First-principles data

Crystal & Symmetry & Functional & Remark & net spin moment [μB per atom] \\
\hline
eta6-Cu5Sn4 & #5 & MS2 & - & 0.0 \\
inverse spinel MgIn2S4 & #74 & r²SCAN+rVV10 & - & 0.0 \\
La2RhZn16 & #160 & r²SCAN & - & 0.0 \\
BaZnF4 & #36 & r²SCAN+rVV10 & - & 0.0 \\
PbTi2O6 & #162 & HSE06 & - & 0.0 \\
AgHgSbSe2 & #11 & r²SCAN+rVV10 & - & 0.0 \\
K2PtSe2 & #71 & r²SCAN+rVV10 & - & 0.0 \\
LiGdS2 & #166 & r²SCAN & - & 0.0 \\
Li4Ti5V3O16 & #10 & r²SCAN+U & the magnetic order is undecided & 0.0 \\
BaGa2SiS6 & #1 & HSE06 & - & 0.0 \\
AcHgTl & #186 & r²SCAN+rVV10 & - & 0.0 \\
ScZrTcRu & #216 & r²SCAN & the magnetic order is undecided & 0.1 \\
TaNi5 & Cmmm & r²SCAN+rVV10 & - & 0.0 \\
AlTe & P63/mmc & r²SCAN+rVV10 & - & 0.0 \\
Al5Sb3Te3 & #8 & HSE06 & - & 0.0 \\
KSr(CO3)F & #187 & r²SCAN & - & 0.0 \\
AgMg2AlTe4 & #121 & r²SCAN & - & 0.0 \\
Li7V5O12 & #12 & r²SCAN+U & - & 0.0 \\
Rb2Ca2Be3F12 & #198 & r²SCAN & - & 0.0 \\
Pt2Se3 & Pmmn & optB86b-vdW & - & 0.0 \\
rucklidgeite (PbBi2Te4) & R-3m & vdW-DF-cx & - & 0.0 \\
LiInGe2O6 & #15 & r²SCAN+rVV10 & - & 0.0 \\
rhombohedral Sb2Te3 & R-3m & r²SCAN+rVV10 & - & 0.0 \\
NiIr3O6 & #10 & r²SCAN & - & 0.2 \\